{"compound": "α-cristobalite SiO2(101) with 4.9 single silanols per nm²", "system": "band of the torsion of OH bonded to Si (one mode per cell) at the reacting site after the step O-SiMe3* + ZrCl4 → O-ZrCl3* + SiMe3Cl (earlier: SiMe3(NMe2) binds at O-H and loses NMe2 as HNMe2), 1.6 nm² cell", "method": "r2SCAN+rVV10", "remark": "such values missed their lab check in r2SCAN+rVV10; the product may have lower forms", "harmonic vibrational wavenumber ν̃ [cm⁻¹]": 510, "harmonic wavenumber with deuterium substituted for hydrogen [cm⁻¹]": 361}